Calculated properties

When the reaction Ga(CH3)3(g) → Ga(CH3)2* + CH3* (dissociative adsorption; Ga(CH3)2 goes to the N atom and CH3 to the Al atom) at two top atoms that face each other across a trough (bare Al and bare N) on clean AlN(10-10) (1.23 nm² cell) is calculated with r2SCAN+rVV10, the r(Ga-N), bond formed, in the product geometry is 1.96 Å and the r(C-Al), bond formed, in the product geometry is 1.98 Å.